BiSnFe2O6 (R3), iridium at the iron position (Ir_{Fe}) (3-fold site), 1 of 8 replaced by DFT-PBEsol (remark: not the ground state) → density of states within about 0.4 eV of the Fermi level 0.483 states/eV per atom, spin polarisation near the Fermi level -92.98 %, net spin moment of the cell 31 μB, largest spin moment on one atom 3.623 μB
AuPd (C2/m), zinc at the gold position (Zn_{Au}), 1 of 18 replaced by r²SCAN+SOC → density of states within about 0.4 eV of the Fermi level 0.730 states/eV per atom